With PBEsol, we obtain for a neutral missing Si atom in Ge4Si (Imma, #74) (supercell size: 30 atoms) a calculated gap between filled and empty levels of 0.000 eV.

With LDA, we obtain for an isolated sheet of Bi3SbTe6 (Cm, #8) (1 ML) an electron affinity of 4.6 eV.